Calculated properties

We ran r²SCAN+rVV10 shifted to the HSE06 gap on RaMn2As2 (#139) and found that its refractive index at 589 nm (E ⊥ c) is 3.72 and its refractive index at 589 nm for light polarized along c is 4.00. When TlLaCr2O8 (#126) is calculated with r²SCAN shifted to the HSE06 gap, the refractive index at 589 nm (E ⊥ c) is 2.28 and the refractive index at 589 nm for light polarized along c is 2.29. When CH6N2 (P21/c) is calculated with r²SCAN+rVV10 shifted to the HSE06 gap, the n(589 nm) at 8° from c is 1.57, the index of refraction along b at a wavelength of 589 nm is 1.58 and the refractive index at 589 nm nearly normal to the bc plane is 1.59. When IrPCl2 (#156) is calculated with r²SCAN shifted to the HSE06 gap + spin-orbit coupling, the refractive index at 589 nm (E ⊥ c) is 2.77 and the refractive index at 589 nm for light polarized along c is 2.53. When TlBa2YCu2O7 (P4/mmm) is calculated with r²SCAN shifted to the HSE06 gap, the refractive index at 589 nm (E ⊥ c) is 2.70 and the refractive index at 589 nm for light polarized along c is 2.28. When Li3MnSbO6 (#5) is calculated with r²SCAN+U shifted to the HSE06 gap, the n(589 nm) nearly ⊥ ab is 1.93, the index of refraction along b at a wavelength of 589 nm is 2.09 and the refractive index n at 3° from [100] (λ = 589 nm) is 2.12. We ran r²SCAN shifted to the HSE06 gap on Cu4GeS4 (#14) and found that its n(589 nm) at 30° from c is 3.16, its index of refraction along b at a wavelength of 589 nm is 3.28 and its refractive index n at 40° from [100] (λ = 589 nm) is 3.29. When CsMnTiBr6 (#5) is calculated with r²SCAN+U+rVV10 shifted to the HSE06 gap, the n(589 nm) at 27° from c is 1.83, the refractive index n at 28° from [100] (λ = 589 nm) is 1.86 and the index of refraction along b at a wavelength of 589 nm is 1.87. When Sr3PbS4 (#47) is calculated with r²SCAN+rVV10 shifted to the HSE06 gap, the refractive index for 589 nm light polarised parallel to the a-axis is 2.50, the index of refraction along b at a wavelength of 589 nm is 2.81 and the refractive index at 589 nm for light polarized along c is 2.48. We ran r²SCAN shifted to the HSE06 gap on NaTlOsF6 (P312) and found that its refractive index at 589 nm (E ⊥ c) is 1.61 and its refractive index at 589 nm for light polarized along c is 1.62. We ran r²SCAN shifted to the HSE06 gap on Li2Mg3H8 (#64) and found that its refractive index for 589 nm light polarised parallel to the a-axis is 1.82, its index of refraction along b at a wavelength of 589 nm is 1.81 and its refractive index at 589 nm for light polarized along c is 1.81. We ran r²SCAN shifted to the HSE06 gap on NaYb(CO3)F2 (#62) and found that its refractive index for 589 nm light polarised parallel to the a-axis is 1.69, its index of refraction along b at a wavelength of 589 nm is 1.47 and its refractive index at 589 nm for light polarized along c is 1.56. When lead indium tantalate (#12) is calculated with r²SCAN shifted to the HSE06 gap, the index of refraction along b at a wavelength of 589 nm is 2.43, the n(589 nm) nearly ⊥ ab is 2.44 and the refractive index n at 4° from [100] (λ = 589 nm) is 2.47. We ran r²SCAN+U shifted to the HSE06 gap on U3O6S2 (#38) and found that its refractive index for 589 nm light polarised parallel to the a-axis is 2.64, its index of refraction along b at a wavelength of 589 nm is 3.91 and its refractive index at 589 nm for light polarized along c is 3.96. We ran r²SCAN+rVV10 shifted to the HSE06 gap on Cs5AuBi2 (#166) and found that its refractive index at 589 nm (E ⊥ c) is 3.32 and its refractive index at 589 nm for light polarized along c is 5.31. When Tl2TiTe3O12 (#5) is calculated with r²SCAN shifted to the HSE06 gap, the n(589 nm) at 55° from c is 2.06, the index of refraction along b at a wavelength of 589 nm is 2.06 and the refractive index n at 20° from [100] (λ = 589 nm) is 2.14. We ran r²SCAN shifted to the HSE06 gap on Y2ScSbO7 (#74) and found that its refractive index for 589 nm light polarised parallel to the a-axis is 1.98, its index of refraction along b at a wavelength of 589 nm is 1.97 and its refractive index at 589 nm for light polarized along c is 1.97. We ran r²SCAN+rVV10 shifted to the HSE06 gap on Sr2GeCl6 (#14) and found that its refractive index for 589 nm light polarised parallel to the a-axis is 1.95, its index of refraction at 589 nm for light polarized perpendicular to the ab-plane is 1.96 and its index of refraction along b at a wavelength of 589 nm is 1.98. When LaUTiO6 (#163) is calculated with r²SCAN+U shifted to the HSE06 gap, the refractive index at 589 nm (E ⊥ c) is 2.19 and the refractive index at 589 nm for light polarized along c is 2.02. When C8H7FO3 (#5) is calculated with r²SCAN+rVV10 shifted to the HSE06 gap, the index of refraction along b at a wavelength of 589 nm is 1.53, the refractive index n at 39° from [100] (λ = 589 nm) is 1.76 and the n(589 nm) at 25° from c is 1.86. We ran r²SCAN shifted to the HSE06 gap on Li3Y3SnS8 (#166) and found that its refractive index at 589 nm (E ⊥ c) is 2.57 and its refractive index at 589 nm for light polarized along c is 2.39. We ran r²SCAN+rVV10 shifted to the HSE06 gap on Sc2Br2Cl (#12) and found that its n(589 nm) at 40° from c is 1.44, its index of refraction along b at a wavelength of 589 nm is 1.82 and its refractive index n at 22° from [100] (λ = 589 nm) is 2.01. When C3H5N7O5 (#4) is calculated with r²SCAN+rVV10 shifted to the HSE06 gap, the refractive index n at 20° from [100] (λ = 589 nm) is 1.65, the index of refraction along b at a wavelength of 589 nm is 1.79 and the n(589 nm) at 14° from c is 1.88. We ran r²SCAN+rVV10 shifted to the HSE06 gap on In2UCl4F2 (#12) and found that its n(589 nm) at 45° from c is 1.87, its index of refraction along b at a wavelength of 589 nm is 1.97 and its refractive index n at 36° from [100] (λ = 589 nm) is 2.00.